When CH3 adsorbed on Si-terminated CoSi2(111) precovered with 3.4 ethylcyclopentadienyl (EtCp) per nm² (in-plane cell area 1.49 nm²) is calculated with rev-vdW-DF2 (remark: the layer has a lower arrangement that the search missed), the d(C_ads–Si_surf), shortest is 1.92 Å and the d(C–H) in the adsorbate is 1.10 Å.
When C2 on nickel-terminated δ-Ni2Si(100) (axes b < a < c) with a pre-existing silicon coverage of 19.1 atoms per nm² (in-plane cell area 1.05 nm²) is calculated with rev-vdW-DF2 (remark: the surface itself rearranges; the layer rearranges into a lower form than its reference; an adsorbed state may be short-lived), the d(C_ads–Si_surf), shortest is 1.83 Å and the C–C bond distance in the adsorbate is 1.46 Å.